First-principles data

VZn3 (P4/mmm) by r²SCAN → Drude plasma energy ħΩ_p 3.26 eV, RMS Fermi velocity 3.78 ×10⁵ m/s, ρ_0λ product 18.8 ×10⁻¹⁶ Ω m², ω_p,min 2.78 eV, largest principal plasma frequency 4.06 eV, resistivity–mean free path product along the best axis 12.1 ×10⁻¹⁶ Ω m²
rhombohedral Sr2Pt6AlB (R-3m, #166) by r²SCAN → average Bader volume per Sr atom 17.2 Å^3, average Bader volume per Pt atom 23.1 Å^3, average Bader volume per Al atom 6.3 Å^3, average Bader volume per B atom 5.7 Å^3